Computed values

| Crystal | Symmetry | Case | Theory | Nearest-neighbour distance d_NN of W (neighbour: Ga), charge +3 [Å] | Nearest-neighbour distance d_NN of W (neighbour: Ga), charge +2 [Å] | Nearest-neighbour distance d_NN of W (neighbour: Ga), charge +1 [Å] | Nearest-neighbour distance d_NN of W (neighbour: Ga), charge 0 [Å] |
|---|---|---|---|---|---|---|---|
| GaAl3P4 | P-43m | interstitial W, an ordered alloy | DD-RSH-CAM | 2.64 | 2.56 | 2.54 | 2.52 |